{"formula": "BiTaO4", "sg": "Cmmm", "xc": "SevenNet-0 (machine-learned potential)", "energy of formation [eV per atom]": -2.15}